First-principles data

HSE06 gives Si substituting for Ga near the interface of Al2O3 on GaN(0001) (Al2O3/GaN interface 1, gallium-polar (0001) orientation of the GaN, 0.9 Å into the GaN) (remark: one site in one model; shallow levels aren't counted) a stable charge state q for EF anywhere in the GaN band gap of 1 e.

r2SCAN gives an N vacancy in the interfacial region of pseudomorphic Al0.5Ga0.5N on GaN(0001) (4.2 Å into GaN from interface 1, Ga-face GaN (0001) / Al0.5Ga0.5N, 4-fold Ga coordination) (remark: one site in one model; shallow levels aren't counted) a stable charge state q for EF anywhere in the GaN band gap of 1 e.